Simulation summary

PBEsol run on monoclinic AsB₄N₂P [Pm, monoclinic], pressurized to 4.5 GPa finished: lowest zone-centre optic mode frequency (negative when imaginary) = 158.1 cm^-1
HSE06 run on tetragonal Pt₂Si₂TiZr [P-4m2, tetragonal], under biaxial strain of -4.5% in the (001) plane finished: theoretical Eg^dir = 1.505 eV
PET-MAD-S 1.6 (machine-learned potential) run on orthorhombic B₂GaInSb₄ [Amm2, orthorhombic] finished: cell volume per atom = 24 Å³/atom
HSE06 run on monoclinic Cd₂Se₃TeZn₂ [C2, monoclinic] finished: formation energy per atom = -0.8 eV/atom
HLE16 run on Sc3In3HfSe8 [R-3m] finished: harmonic average of the effective mass of holes over crystal directions = 0.277 mₑ
MACE-MPA-0 (machine-learned potential) run on rhombohedral Ba₂CdCu [R3m, rhombohedral] finished: formation energy per atom = -0.1 eV/atom
HSE06 run on rhombohedral Mg₂Pb₃S₃Se₂ [R-3m, rhombohedral], under biaxial strain of -2% in the (10-10) plane finished: lowest zone-centre optic mode frequency (negative when imaginary) = 34.84 cm^-1
PET-OMAD-S (machine-learned potential) run on hexagonal Ge₂Hf₆Ni [P-62m, hexagonal] finished: cell volume per atom = 19 Å³/atom
DD-RSH-CAM run on hexagonal As₄IKO₆ [P6/mmm, hexagonal] finished: theoretical band gap = 4.5 eV
r²SCAN run on rhombohedral Ta₄Ti [R-3m, rhombohedral], -3.6% biaxial strain in (0001), no Poisson relaxation finished: lowest zone-centre optic mode frequency (negative when imaginary) = 104.9 cm^-1
PBEsol run on tetragonal Co₄Ga₃Ge [P4/mmm, tetragonal] finished: transverse acoustic velocity vT in polycrystalline form = 2.573 km/s, elastic-constant Debye temperature TD = 381.0 K
r2SCAN+rVV10 run on Zr6Ag3Al2In [Cmmm] finished: formation energy per atom = -0.3 eV/atom
HISS+SOC run on orthorhombic AgPtTi₄ [Cmmm, orthorhombic] finished: near-Fermi-level density of states (DOS, window half-width ≈ 0.2 eV) = 0.457 states/eV per atom
optB86b-vdW run on tetragonal GeHfSe₄ [I4₁/a, tetragonal] finished: near-Fermi-level density of states (DOS, window half-width ≈ 0.4 eV) = 0.287 states/eV per atom
HSE06 run on monoclinic Pb₂S₂SeSn₂Te [Cm, monoclinic] finished: cell volume per atom = 28 Å³/atom
PET-OMat-S (machine-learned potential) run on L12 Ni3Ge [Pm-3m], -0.8% uniaxial strain along [111] finished: lowest zone-centre optic mode frequency (negative when imaginary) = 164.9 cm^-1